Calculated properties

At the DFT (PBEsol) level, As at a Si site of the metastable coincidence interface joining the (001) face of C54 TiSi₂ to the N-terminated (000-1) face of wurtzite AlN (area per solute 0.79 nm², commensurate at 4:9 surface cells, twist angle of 0.1°, in-plane strains of 2.5% and 1.9% in AlN, lattice axes labelled a < b < c) (remark: not checked against measurements; an idealized interface, with no sites tried inside the AlN; the clean interface may be only metastable) shows an impurity segregation energy at the most favourable site with respect to a substitutional lattice site in bulk TiSi₂ (negative = exothermic) of -0.14 eV.
At the RPBE level, phosphorus substituted on a Si site at the CSL interface between C54-type TiSi₂(001) and bcc Ta(110) (1 solute atom per 1.18 nm², 6:15 surface cell match, 10.7° rotation, Ta strained by 1.6% and 0.2%, a < b < c setting) (remark: not checked against measurements; an idealized interface, with no sites tried inside the Ta) shows an impurity segregation energy at the most favourable site with respect to a substitutional lattice site in bulk TiSi₂ (negative = exothermic) of -0.28 eV.
According to DFT (r2SCAN), Si-site Ru at the coherently matched interface of TiSi₂(001) (C54 structure) with SiO₂(0001) (α-quartz, O termination) (Si site at 1.3 Å from the interface plane, coverage one atom per 0.59 nm², 1:1 matching of surface cells, rotation 0.1°, SiO₂ strain -2.9% and -3.4%, lattice setting a ≤ b ≤ c) (remark: not checked against measurements; an idealized interface, with no sites tried inside the SiO2) has a bulk-to-segregation-site energy difference for the solute, substitutional in bulk TiSi₂ as reference (negative = exothermic segregation) of -1.78 eV.
At the DFT (r2SCAN) level, Ti-site Mg at the (131) twin boundary in the C54 phase of TiSi₂ (substituting on the most compressed Ti site, one solute atom per 0.73 nm², with a the shortest axis and c the longest) (remark: not checked against measurements) shows a bulk-to-segregation-site energy difference for the solute, substitutional in bulk TiSi₂ as reference (negative = exothermic segregation) of 0.16 eV.